First-principles data

Q: What does r2SCAN+D3(BJ) give for a (110) slab of tetragonal Y₅Te (P4/mmm, no. 123) (10.7 Å thin film)?
A: The work function is 2.96 eV.

Q: What does DFT-r2SCAN give for a (112̄0) slab of rhombohedral FeCo₄Ni₃ (R3m, no. 160) (6.1 Å thin film)?
A: The work function is 4.31 eV.